First-principles data

With ωB97M-V/SMD//B3LYP-D4, we obtain for the breaking of the Al-O bond in a cluster model of Al2O3, Al(OH)2(H2O)-OAl(OH)2(H2O), on reaction with HCl in the aqueous phase (3 extra explicit H2O, [preassociated etchant] = 1 M, via initial coordination of the entering group to the metal) (remark: this method missed its lab check; includes the metal's uptake of water; the metal may hold too few waters; forms with a further bridge, which can be much lower, were left out) an electronic energy of the first transition state relative to the separated reactants (Al-Cl forms and H transfer) of -108.4 kJ/mol and an electronic energy of the product complex relative to the separated reactants of -101.5 kJ/mol.

Calculations on the aqueous cleavage of the Si-N bond of Si(CH3)2(NH2)-NHSiH3 (a cluster model of SiCN) by H3PO4 with H3O⁺ (3 further explicit waters, etchant at 1 mol/L, its parts already together, associative path) with ωB97M-V/SMD//B3LYP-D4 (remark: this method missed its lab check; the vibrations don't confirm a saddle) yield an electronic energy of the first transition state relative to the separated reactants (Si-O forms) of -95.4 kJ/mol.

With ωB97M-V/SMD//B3LYP-D4, we obtain for the wet-etch step in which aqueous OH⁻ breaks the Ge-Si bond of the SiGe cluster model GeH2(SiH3)-SiH3 (6 more waters included explicitly, 1 mol dm⁻³ etchant, proceeds directly with no adduct) (remark: this method missed its lab check; no saddle was found, so a constrained structure stands in for it) an electronic energy of the first transition state relative to the separated reactants (Ge-O forms and Ge-Si breaks) of 66.4 kJ/mol.

Calculations on Si-Br bond cleavage in Si(SiH3)3-Br (cluster model of halogen-etched Si) by aqueous HF2⁻ (2 extra explicit H2O, [etchant] = 1 M, associative pathway) with ωB97M-V/SMD//B3LYP-D4 (remark: this method missed its lab check; no saddle was found, so a constrained structure stands in for it) yield an electronic energy of the first transition state relative to the separated reactants (Si-F forms) of -22.4 kJ/mol and an electronic energy of the second transition state relative to the separated reactants (Si-Br breaks) of -78.9 kJ/mol.